According to rVV10, CdSnO2 (P4/nmm) (at 0.5 GPa) has a volumetric change of -1.438 %.